GFN1-xTB (tight binding) run on SnSi2Ge3 (space group P3m1, no. 156) finished: elastic stiffness c44 = 26.80 GPa, ν (Hill average) = 0.302, empirical Vickers hardness estimate = 4.769 GPa, longitudinal acoustic velocity (polycrystalline average) = 5.022 km/s, v_t (polycrystal) = 2.674 km/s, θ_D^el = 305.8 K
PET-OMAD-S (machine-learned potential) run on Y3Sc2InAs6 (space group P3m1, no. 156) finished: elastic stiffness c44 = 44.14 GPa, ν (Hill average) = 0.279, longitudinal acoustic velocity (polycrystalline average) = 4.822 km/s, v_t (polycrystal) = 2.672 km/s, θ_D^el = 314.9 K
MACE-MPA-0+D3(BJ) (machine-learned potential) run on SrSc2B2O7 (space group R32) finished: elastic stiffness c44 = 7.35 GPa, ν (Hill average) = 0.389
MACE-MPA-0 (machine-learned potential) run on CrNbCN (space group P4/mmm, no. 123) (remark: not the ground state) finished: elastic stiffness c44 = 76.76 GPa, ν (Hill average) = 0.281, longitudinal acoustic velocity (polycrystalline average) = 7.043 km/s, v_t (polycrystal) = 3.889 km/s, θ_D^el = 599.4 K
GGA-PBE run on CuAu-type InGaAs2 (remark: doubtful) finished: elastic stiffness c44 = 39.13 GPa, ν (Hill average) = 0.275, empirical Vickers hardness estimate = 4.270 GPa, longitudinal acoustic velocity (polycrystalline average) = 4.202 km/s, v_t (polycrystal) = 2.341 km/s, θ_D^el = 259.0 K
SevenNet-0 (machine-learned potential) run on HfVN2 (space group P-6m2, no. 187) finished: elastic stiffness c44 = 60.13 GPa, ν (Hill average) = 0.350, longitudinal acoustic velocity (polycrystalline average) = 5.933 km/s, v_t (polycrystal) = 2.849 km/s, θ_D^el = 439.0 K
PET-OMAD-S+D3(BJ) (machine-learned potential) run on Al2TeSe (space group R3m, no. 160) finished: elastic stiffness c44 = 2.79 GPa, ν (Hill average) = 0.369
SevenNet-0 (machine-learned potential) run on Ru2RhPt (space group P3m1, no. 156) finished: elastic stiffness c44 = 41.80 GPa, ν (Hill average) = 0.408, longitudinal acoustic velocity (polycrystalline average) = 4.807 km/s, v_t (polycrystal) = 1.895 km/s, θ_D^el = 262.1 K
GGA-PBEsol run on fcc Au finished: elastic stiffness c44 = 42.12 GPa [lab value: C44 = 42 GPa (cubic, single crystal, 296.5 K)]
PET-OMat-S (machine-learned potential) run on Ge2SeTe (space group P3m1, no. 156) finished: elastic stiffness c44 = 25.09 GPa, ν (Hill average) = 0.246, longitudinal acoustic velocity (polycrystalline average) = 3.270 km/s, v_t (polycrystal) = 1.898 km/s, θ_D^el = 211.4 K
SevenNet-l3i5 (machine-learned potential) run on TaWC (space group P3m1, no. 156) finished: elastic stiffness c44 = 94.36 GPa, ν (Hill average) = 0.342, longitudinal acoustic velocity (polycrystalline average) = 4.586 km/s, v_t (polycrystal) = 2.247 km/s, θ_D^el = 315.2 K
PET-OMat-S+D3(BJ) (machine-learned potential) run on In2GaSb3 (space group P3m1, no. 156) finished: elastic stiffness c44 = 17.62 GPa, ν (Hill average) = 0.308, empirical Vickers hardness estimate = 2.938 GPa, longitudinal acoustic velocity (polycrystalline average) = 3.545 km/s, v_t (polycrystal) = 1.868 km/s, θ_D^el = 193.9 K